Calculated properties

Calculations on a Si atom (bonded to 3 O at 1.63 to 1.64 Å; 1.5 Å from the defect's centre; 4.1 Å into the amorphous SiO2 from the interface) at an O vacancy (charge 0; 4.6 Å into the amorphous SiO2 from the interface) in a stack of SiO2 layer on the 4H-SiC(1-100) surface with PBEsol ΔSCF on HSE06 geometries (remark: atoms' shifts narrowly missed their lab check; one small model of the interface; the frozen core made Si's shifts 12% too large in test molecules; includes this model's interface dipole) yield a Si 2p core-level shift (CLS) referenced to the average binding energy inside the 4H-SiC with the defect absent of 1.79 eV, a Si 2p binding energy shift due to initial-state effects, relative to the line averaged over the 4H-SiC interior before the defect is introduced of 1.14 eV and a Si 2p final-state shift with respect to the mean line in the interior of pristine 4H-SiC of 0.65 eV.
Calculations on a Si atom (bonded to 1 H at 1.47 Å, 2 Si at 2.34 to 2.35 Å and 1 Ge at 2.39 Å; bonded to the added H; 4.6 Å into the Si0.75Ge0.25 from the Si0.75Ge0.25/SiO2 interface at the channel's upper face) at a Si vacancy with added 3 H (charge -1; 3.2 Å into the Si0.75Ge0.25 from the Si0.75Ge0.25/SiO2 interface at the channel's upper face) in a stack of HfO2/SiO2 on strained Si0.75Ge0.25(001) with the in-plane lattice constant of Si with HSE06 ΔSCF (remark: atoms' shifts narrowly missed their lab check; one small model of the interface; the alloy is an ordered stand-in; the frozen core made Si's shifts 12% too large in test molecules) yield a Si 2p binding energy shift with respect to the same atom without the defect of -0.48 eV.
Calculations on a Si atom (bonded to 3 O at 1.63 to 1.65 Å and 1 Si at 2.43 Å; 1.4 Å from the defect's centre; 4.5 Å into the amorphous SiO2 from the interface) at an O vacancy (charge 0; 5.2 Å into the amorphous SiO2 from the interface) in a stack of Si3N4 capped with SiO2 with HSE06 ΔSCF (remark: atoms' shifts narrowly missed their lab check; one small model of the interface; the frozen core made Si's shifts 12% too large in test molecules; includes this model's interface dipole) yield a Si 2p binding energy shift relative to the average inside the defect-free amorphous Si3N4 of 0.90 eV.
With HSE06 ΔSCF, we obtain for a Si atom (bonded to 4 O at 1.57 to 1.77 Å; 2.8 Å from the defect's centre; 4.6 Å into the amorphous SiO2 from the interface) at an O vacancy (charge +2; 3.2 Å into the amorphous SiO2 from the interface) in a stack of a-SiO2/a-InGaZnO4 stack (remark: atoms' shifts narrowly missed their lab check; one small model of the interface; includes a wider rearrangement of the stack; atoms move off their sites; the frozen core made Si's shifts 12% too large in test molecules; not converged with the cell's size) a Si 2p binding energy shift with respect to the same atom without the defect of 2.20 eV.
With PBEsol ΔSCF on HSE06 geometries, we obtain for a Si atom (bonded to 1 H at 1.70 Å and 4 Si at 2.35 to 2.54 Å; bonded to the added H; 0.9 Å into the Si from the interface) at interstitial H (charge -1; 1.9 Å into the Si from the interface) in a stack of pseudomorphic Si on Si0.75Ge0.25(001) (remark: atoms' shifts narrowly missed their lab check; one small model of the interface; the frozen core made Si's shifts 12% too large in test molecules) a Si 2p binding energy shift with respect to the same atom without the defect of -0.38 eV, an initial-state contribution to the Si 2p core-level shift relative to the same atom without the defect of -0.40 eV and a final-state relaxation contribution to the Si 2p BE shift vs. the same atom with no defect of 0.02 eV.
Calculations on a Si atom (bonded to 4 O at 1.60 to 1.64 Å; 7.4 Å from the defect's centre; 1.5 Å into the amorphous SiO2 from the other interface) at interstitial H (charge +1; 5.7 Å into the amorphous SiO2 from the interface) in a stack of a-HfO2/a-SiO2 stack with HSE06 ΔSCF (remark: atoms' shifts narrowly missed their lab check; one small model of the interface; the frozen core made Si's shifts 12% too large in test molecules) yield a Si 2p binding energy shift with respect to the same atom without the defect of 0.27 eV.
With r²SCAN ΔSCF on HSE06 geometries, we obtain for a Si atom (bonded to 2 Si at 2.33 Å and 2 Ge at 2.38 to 2.39 Å; 2.7 Å from the defect's centre; 7.8 Å into the Si0.5Ge0.5 from the interface) at interstitial H (charge -1; 7.5 Å into the Si0.5Ge0.5 from the interface) in a stack of Si0.5Ge0.5 grown pseudomorphically on Si(001) (remark: atoms' shifts narrowly missed their lab check; one small model of the interface; the frozen core made Si's shifts 12% too large in test molecules) a Si 2p binding energy shift with respect to the same atom without the defect of -0.42 eV.
Calculations on a Si atom (bonded to 1 O at 1.62 Å and 3 Si at 2.31 to 2.32 Å; bonded to the added O; 8.7 Å into the Si from the other interface) at interstitial O (charge 0; 8.1 Å into the Si from the interface) in a stack of SiO2 on Si(001) under 1.5% biaxial compression with HSE06 ΔSCF (remark: atoms' shifts narrowly missed their lab check; one small model of the interface; the frozen core made Si's shifts 12% too large in test molecules) yield a Si 2p binding energy shift with respect to the same atom without the defect of 0.54 eV.
With PBEsol ΔSCF on HSE06 geometries, we obtain for a Si atom (bonded to 4 Si at 2.34 to 2.62 Å; 0.6 Å from the defect's centre; 4.2 Å into the Si from the interface) at a Si vacancy (charge 0; 4.6 Å into the Si from the interface) in a stack of HfO2 on Si(001) (remark: atoms' shifts narrowly missed their lab check; one small model of the interface; atoms move off their sites; the defect has rebonded away from its first site; the frozen core made Si's shifts 12% too large in test molecules) a Si 2p binding energy shift with respect to the same atom without the defect of 0.49 eV, an initial-state contribution to the Si 2p core-level shift relative to the same atom without the defect of 0.75 eV and a final-state relaxation contribution to the Si 2p BE shift vs. the same atom with no defect of -0.26 eV.
Calculations on a Si atom (bonded to 3 O at 1.53 to 1.55 Å; 2.0 Å from the defect's centre; 3.5 Å into the amorphous SiO2 from the interface) at an O vacancy (charge +2; 3.1 Å into the amorphous SiO2 from the interface) in a stack of a-Hf0.5Zr0.5O2/a-SiO2 stack with HSE06 ΔSCF (remark: atoms' shifts narrowly missed their lab check; one small model of the interface; includes a wider rearrangement of the stack; the frozen core made Si's shifts 12% too large in test molecules) yield a Si 2p binding energy shift with respect to the same atom without the defect of 2.06 eV.
With HSE06 ΔSCF, we obtain for a Si atom (bonded to 1 O at 1.62 Å and 3 Si at 2.33 to 2.35 Å; bonded to the added O; 2.8 Å into the Si from the Si/SiO2 interface at the channel's upper face) at interstitial O (charge 0; 3.5 Å into the Si from the Si/SiO2 interface at the channel's upper face) in a stack of HfO2/SiO2 bilayer on (001) silicon (remark: atoms' shifts narrowly missed their lab check; one small model of the interface; the frozen core made Si's shifts 12% too large in test molecules) a Si 2p binding energy shift with respect to the same atom without the defect of 0.58 eV.
With HSE06 ΔSCF on r²SCAN geometries, we obtain for the complex formed by a B dopant on a C site and a S dopant on a C site in 4H-SiC (4H polytype, charge +1, on the C site with 4 Si at 1.89 Å and the C site with 4 Si at 1.88 to 1.90 Å, atom: Si with 2 C at 1.85 Å, 1 B at 1.87 Å and 1 S at 2.20 Å, 1.9 Å from the defect) (remark: such values missed their lab check; the frozen core may make Si's shifts 10 to 20% too large) a Si 2p XPS chemical shift vs. the equivalent site in the defect-free crystal of 0.21 eV and a Si 2p core-level shift with respect to the site-averaged pristine bulk value of 0.19 eV.